Within r2SCAN+rVV10, Ba2P2S5 (space group Pca2_1, No. 29) is found to have a net moment of 0.00 μB per atom.
Within r2SCAN, GaIr2Tb2 (space group C2/c, No. 15) (remark: 4f moments left out) is found to have a net moment of 0.00 μB per atom.
Within r2SCAN, Mo11NiSi24 (space group P1, No. 1) is found to have a net moment of 0.00 μB per atom.
Co10Ge2O16Sn (space group R-3m, No. 166) was studied in r2SCAN+U, where its net moment equals 0.41 μB per atom.
Within r2SCAN, GeInNi2 (space group Pbcm, No. 57) is found to have a net moment of 0.00 μB per atom.
Within r2SCAN, B6HfNb5 (space group C2/m, No. 12) is found to have a net moment of 0.00 μB per atom.
Al4Bi3As (space group I-42m) was studied in r2SCAN+rVV10, where its net moment equals 0.00 μB per atom.
Gd3LuMo6O24 (space group P1, No. 1) was studied in r2SCAN (remark: the magnetic order is undecided), where its net moment equals 0.62 μB per atom.
Ba8HfO24Ti7 (space group I4mm, No. 107) was studied in HSE06, where its net moment equals 0.00 μB per atom.
Ag16Cu8IrO32P7 (space group P1, No. 1) was studied in r2SCAN, where its net moment equals 0.00 μB per atom.
Within PBEsol, HfMn3 (space group P3m1) is found to have a net moment of 0.00 μB per atom.
Cd2Mg2Se3Te (space group C2, No. 5) was studied in r2SCAN+rVV10, where its net moment equals 0.00 μB per atom.